DFT results

We ran HSE06@PBE on monoclinic SiGe [Pm] (-1.6% uniaxial strain along [010]) and found that its calculated minimum direct energy gap is 0.864 eV.

When antifluorite K2Te is calculated with r2SCAN+rVV10, the calculated minimum direct energy gap is 2.587 eV.

When GaBAsSb [Pmm2] is calculated with LDA (remark: without LO-TO splitting), the top zone-centre optical mode is 572 cm⁻¹.

When orthorhombic BaSrHfTiO6 [Pmmm] is calculated with r²SCAN, the a is 4.063 angstrom, the b lattice parameter is 5.710 angstrom, the lattice parameter c is 5.713 angstrom, the density ρ is 6.857 g/cc and the average nearest-neighbour interatomic distance is 2.164 angstrom.